Computed values

## trigonal YOF, substitutional copper impurity at the yttrium site
HSE06 results
remark: this charge state isn't settled
distance from the Cu atom to its nearest neighbour, F (charge +2): 1.92 Å
displacement of the Cu atom from the lattice site (charge +2): 0.72 Å
distance from the Cu atom to its nearest neighbour, O (charge +1): 1.91 Å
displacement of the Cu atom from the lattice site (charge +1): 0.65 Å
distance from the Cu atom to its nearest neighbour, O (charge -1): 1.92 Å
displacement of the Cu atom from the lattice site (charge -1): 0.86 Å

## alpha-AlF₃ in R3̄c, substitutional copper impurity at the aluminum site
DD-RSH-CAM results
remark: this charge state isn't settled
distance from the Cu atom to its nearest neighbour, F (charge +2): 1.74 Å
displacement of the Cu atom from the lattice site (charge +2): 0.34 Å
distance from the Cu atom to its nearest neighbour, F (charge +1): 1.74 Å
displacement of the Cu atom from the lattice site (charge +1): 0.23 Å
distance from the Cu atom to its nearest neighbour, F (charge 0): 1.83 Å
displacement of the Cu atom from the lattice site (charge 0): 0.00 Å

## sellaite (MgF₂), copper interstitial
r2SCAN results
distance from the Cu atom to its nearest neighbour, F (charge +3): 1.82 Å

## cubic CaF₂, substitutional copper impurity at the calcium site
HSE06 results
remark: this charge state isn't settled
distance from the Cu atom to its nearest neighbour, F (charge -3): 2.65 Å
displacement of the Cu atom from the lattice site (charge -3): 1.15 Å